First-principles data

We ran PBEsol on the Ta<sub>Ti</sub> defect in GaPtTi [P6<sub>3</sub>/mmc] (on 1 of 12 sublattice sites) and found that its mean density of states in a window of roughly ±0.4 eV centred on E<sub>F</sub> is 0.642 states/eV per atom. We ran HSE06 on the (1 1 0) face of ZnRuSc<sub>4</sub> [P4/mmm] (9.1 Å thick film) (remark: doubtful: it includes the strain energy of another functional's geometry) and found that its surface energy σ is 1.55 J m⁻². We ran EV93 on Y2VAsO8 [I-4m2] and found that its average electronic part of the relative permittivity is 3.726, its zero-frequency electronic refractive index (directional average) is 1.930 and its birefringence Δn (n<sub>e</sub> − n<sub>o</sub>) is 0.174. When the Br<sub>Cl</sub> defect in SnCdCs<sub>2</sub>Cl<sub>6</sub> [Fm-3m] (on 1 of 18 sublattice sites) is calculated with r2SCAN+D3(BJ), the substitution energy E<sub>sub</sub> is 0.33 eV. When the S<sub>O</sub> defect (site 4 of 6) in MnRbO<sub>2</sub> [P-1] (on 1 of 12 sublattice sites) is calculated with HISS (remark: not the ground state), the theoretical widest gap in the density of states around E<sub>F</sub> is 3.459 eV, the theoretical E<sub>gap</sub> (HOMO-LUMO) is 3.459 eV, the total spin moment m<sub>s</sub> of the cell is 24 μB and the maximum site-projected spin moment is 3.488 μB. When Ruddlesden–Popper Sn<sub>2</sub>Ba<sub>3</sub>O<sub>7</sub> is calculated with N12-SX, the theoretical widest gap in the density of states around E<sub>F</sub> is 3.684 eV and the theoretical E<sub>gap</sub> (HOMO-LUMO) is 3.684 eV. When the neutral Pt<sub>W</sub> defect (next to 4 Cu and 8 Pt) in CuPt<sub>4</sub>CoW<sub>2</sub> [P4/mmm] (supercell of 32 atoms) is calculated with PBEsol, the mean density of states in a window of roughly ±0.4 eV centred on E<sub>F</sub> is 1.052 states/eV per atom, the total spin moment m<sub>s</sub> of the cell is 0.000 μB and the maximum site-projected spin moment is 1.199 μB. We ran MS-PBEl on the neutral Vac<sub>Sr</sub> defect in Cd<sub>4</sub>Pt<sub>2</sub>Sr [P4<sub>2</sub>/mnm] (relative to the pure elements, supercell of 28 atoms) (remark: doubtful: it includes the strain energy of another functional's geometry) and found that its formation energy E<sub>f</sub> is 3.66 eV. We ran MACE-MPA-0 (machine-learned potential) on Fe<sub>3</sub>GaN<sub>4</sub> [P-43m] and found that its atomic volume is 10.4 A^3/atom. We ran PBEsol on Sc2TiMnSi2 [P-4m2] and found that its mean density of states in a window of roughly ±0.2 eV centred on E<sub>F</sub> is 0.941 states/eV per atom, its spin polarization near E<sub>F</sub> is -14.78 %, its elastic stiffness coefficient c<sub>11</sub> is 97.55 GPa, its elastic stiffness coefficient c<sub>12</sub> is 111.4 GPa, its elastic stiffness coefficient c<sub>13</sub> is 82.40 GPa and its elastic stiffness coefficient c<sub>33</sub> is 230.2 GPa. We ran optB88-vdW on the (1 0 1) face of AuPtW [P4/nmm] (8.1 Å thick film) (remark: doubtful: it includes the strain energy of another functional's geometry) and found that its surface energy σ is 1.97 J m⁻². We ran PBEsol on ordered AlP<sub>0.2</sub>Sb<sub>0.8</sub> [R3m] and found that its atomic volume is 27.3 A^3/atom. When AlGaHf [P4/nmm] is calculated with r2SCAN, the a is 3.861 angstrom and the unit-cell edge length c is 6.973 angstrom. We ran HISS on CaAsP [Pm] and found that its atomic volume is 21.8 A^3/atom. We ran N12 on the Pt<sub>Co</sub> defect in ZnNi<sub>2</sub>Co [I4/mmm] (on 1 of 8 sublattice sites) and found that its mean density of states in a window of roughly ±0.4 eV centred on E<sub>F</sub> is 1.117 states/eV per atom, its spin polarization near E<sub>F</sub> is -50.26 % and its maximum site-projected spin moment is 1.355 μB. When the neutral Vac<sub>Ta</sub> defect (site 4 of 4) in WTa<sub>4</sub>Te<sub>10</sub> [Cm] (supercell of 45 atoms) is calculated with r2SCAN+rVV10, the mean density of states in a window of roughly ±0.4 eV centred on E<sub>F</sub> is 0.590 states/eV per atom. When Ga<sub>3</sub>In<sub>2</sub>BAs<sub>6</sub> [Pm] is calculated with SCAN+rVV10 (remark: doubtful: it includes the strain energy of another functional's geometry), the energy of mixing ΔE<sub>mix</sub> (reference states: In<sub>5</sub>BAs<sub>6</sub> and Ga<sub>5</sub>BAs<sub>6</sub>, both in space group Pm) is 20.44 meV/atom. When Ru<sub>4</sub>Y<sub>2</sub>BCP<sub>2</sub> [C2/m] is calculated with optPBE-vdW, the mean density of states in a window of roughly ±0.4 eV centred on E<sub>F</sub> is 0.466 states/eV per atom and the energy of mixing ΔE<sub>mix</sub> (reference states: YRu<sub>2</sub>CP and YRu<sub>2</sub>BP, both in space group Cmcm) is -1.287 meV/atom. When the neutral Vac<sub>Cu</sub> defect (next to 2 Al, 4 Cu and 5 Pt) in Al<sub>3</sub>Cu<sub>3</sub>Pt<sub>4</sub> [P1] (supercell of 30 atoms) is calculated with LDA, the mean density of states in a window of roughly ±0.4 eV centred on E<sub>F</sub> is 0.397 states/eV per atom. When the P<sub>Ge</sub> defect (site 1 of 3) in ordered Ge<sub>1.5</sub>Si<sub>1.5</sub>C<sub>2</sub> [Imm2] (on 1 of 15 sublattice sites) is calculated with r2SCAN, the mean density of states in a window of roughly ±0.4 eV centred on E<sub>F</sub> is 0.150 states/eV per atom. When the (10-10) face of GaPdSc [P-62m] (18.9 Å thick film) is calculated with TASK, the mean density of states in a window of roughly ±0.2 eV centred on E<sub>F</sub> is 0.531 states/eV per atom. We ran LDA on the (0 0 1) face of TiNi martensite (18.6 Å thick film) (remark: doubtful: it includes the strain energy of another functional's geometry) and found that its surface energy σ is 2.03 J m⁻². We ran PET-MAD-S 1.6 (machine-learned potential) on the (1 0 1) face of Cu<sub>2</sub>Pt<sub>3</sub>Mo [P4/mmm] (10.7 Å thick film) (remark: doubtful: the cell, or its vacuum, may be too small for this result) and found that its surface energy σ is 2.33 J m⁻². We ran PET-MAD-S 1.6 (machine-learned potential) on the (1 0 0) face of ordered MgSe<sub>0.8</sub>Te<sub>0.2</sub> [I-4m2] (4.3 Å thick film) and found that its surface energy σ is 0.42 J m⁻².